Simulation summary

Task: estimate the r²SCAN result for Ba₃P₂O₂Se₆ [P3̄m1, #164] (under biaxial strain of -1.5% in the (0001) plane).
Answer: volume 27.5 Å³/atom

Task: estimate the GGA-PBEsol result for Sc₂NS [R3m, #160].
Answer: volume 14.0 Å³/atom

Task: estimate the vdW-DF-cx result for TiPd2O6 [P-31m].
Answer: volume 10.4 Å³/atom

Task: estimate the MACE-MPA-0 (machine-learned potential) result for Sn₃PbS₂Se₂ [C2/m, #12].
Answer: volume 27.0 Å³/atom